Calculated properties

Compound	Space group	Functional	Density of states within about 0.4 eV of the Fermi energy [states/eV per atom]
Ba2SrInO (barium strontium indium oxide)	P4/mmm, #123	mBEEF	0.629